AlCl2(H2O)-PH2 AlP cluster at the second transition state of aqueous H2O2 oxidation of its Al-P bond, 3 further explicit waters, etchant at 1 mol/L, multistep oxidation; at this point: Al-O forms by B3LYP-D4/C-PCM → Al–P distance to the leaving group 2.597 angstrom, imaginary frequency (absolute value) 81 1/cm, bond-forming Al–O distance 2.939 angstrom, angle between the forming bond and the leaving-group bond 81 deg